Calculated properties

According to RPBE, Sr2HfRuO6 (I4/m) has a V/N of 14 Å3/atom.
At the PBEsol level, VTiCN (P4/mmm) (-2% uniaxial strain along [001]) shows a density of states N(E) averaged over approximately E_F ± 0.2 eV of 0.519 states/eV per atom, a ⟨v_F⟩ of 5.036 10⁵ m/s and a σ (uniaxial, tension positive) of -13.75 GPa.